trigonal RbAg3Se2 (rubidium silver selenide) in P-3m1, As replacing Se, 1-in-12 replacement by PET-OMat-S (machine-learned potential) => ΔE_sub 1.75 eV
rhombohedral Sr3CoPtO6 (strontium cobalt platinum oxide) in R-3c, Ga replacing Pt, 1-in-4 replacement by r2SCAN+rVV10 (remark: doubtful: it includes the strain energy of another functional's geometry) => ΔE_sub -3.59 eV